Computed values

DFT-r2SCAN gives trigonal Cd$_{3}$Zn$_{3}$S$_{5}$Se (P3m1) a calculated E$_{gap}$ of 1.7 eV.
DFT (LDA) gives CsKCl2 (R-3m) a calculated E$_{gap}$ of 3.2 eV.
DFT-PBEsol gives PbSnSSe (R3m) a C$_{44}$ of 50.92 GPa, a Hill-averaged Poisson ratio of 0.264, a longitudinal sound speed in the polycrystalline material of 3.793 km/s, an isotropic aggregate V$_{S}$ of 2.148 km/s and a Θ$_{D}$ (elastic) of 240.2 K.
DFT-r2SCAN predicts that L10 manganese aluminum (+0.5% [100] uniaxial strain) has a volume of 13 Å^3/atom.
r2SCAN+D3(BJ)-ATM predicts that Na7TaO6 (R3) (remark: without LO-TO splitting) has a highest phonon wavenumber at q = 0 (without LO–TO splitting) of 687 cm-1.
rVV10 gives orthorhombic Ge$_{2}$S$_{3}$Te (Pmn2$_{1}$) (using the Sn$_{2}$S$_{3}$Te cell parameters) (remark: without LO-TO splitting) a highest phonon wavenumber at q = 0 (without LO–TO splitting) of 331 cm-1.
DFT-HSE06 predicts that InGaS2 (P21/m) (+2.4% biaxial strain in the (010) plane) has a lattice parameter along the a axis of 7.095 Å, a b-axis lattice constant of 3.714 Å, a c lattice constant of 9.818 Å, a theoretical density of 3.388 g cm⁻³, an average nearest-neighbor distance of 2.378 Å and a minimum distance from Ga to its nearest neighbors of 2.197 Å.
DFT-PBEsol gives tetragonal strontium yttrium silver fluoride (Sr$_{2}$YAgF$_{8}$) (I4/mmm) a C$_{33}$ of 138.9 GPa, a C$_{44}$ of 26.91 GPa, a Hill-averaged Poisson ratio of 0.335, a longitudinal sound speed in the polycrystalline material of 4.903 km/s, an isotropic aggregate V$_{S}$ of 2.443 km/s and a Θ$_{D}$ (elastic) of 331.1 K.